Calculated properties

At the r2SCAN+SOC level, orthorhombic Mo6 V1 W5 (#71) shows a density of states within about 0.4 eV of the Fermi level of 0.465 states/eV per atom.